First-principles data

## Cs3Na2CeBr9 in P-3m1, trigonal
r2SCAN+rVV10 shifted to the HSE06 gap results
computed offset of the absorption onset above the band gap: 0.19 eV
absorption threshold for vertical transitions at α = 10 μm⁻¹: 2.25 eV
direct absorption coefficient at 589 nm: 1.5 per μm
photovoltaic efficiency limit of a 0.5 μm film from direct optical transitions: 24.0 %

## Ba3In2Te6 in C2/c, monoclinic
r2SCAN+rVV10 shifted to the HSE06 gap results
computed offset of the absorption onset above the band gap: 0.28 eV
absorption threshold for vertical transitions at α = 10 μm⁻¹: 2.57 eV
direct absorption coefficient at 589 nm: 0.00 per μm
photovoltaic efficiency limit of a 0.5 μm film from direct optical transitions: 13.5 %

## perovskite CaTcO3
r2SCAN shifted to the HSE06 gap results
computed offset of the absorption onset above the band gap: 0.20 eV
absorption threshold for vertical transitions at α = 10 μm⁻¹: 3.13 eV
direct absorption coefficient at 589 nm: 0.00 per μm
photovoltaic efficiency limit of a 0.5 μm film from direct optical transitions: 7.0 %

## Al5C3N in P63/mmc
r2SCAN shifted to the HSE06 gap results
computed offset of the absorption onset above the band gap: 1.50 eV
absorption threshold for vertical transitions at α = 10 μm⁻¹: 4.54 eV
direct absorption coefficient at 589 nm: 0.00 per μm
photovoltaic efficiency limit of a 0.5 μm film from direct optical transitions: 0.3 %